Formula  Space group  System  Functional  Strain energy [meV/atom]  Mean in-plane stress σ∥ (positive = tensile) [GPa]
C6I6  P21/c  -2.25% biaxial strain in the (001) plane  MACE-MPA-0+D3(BJ) (machine-learned potential)  1.090  -0.333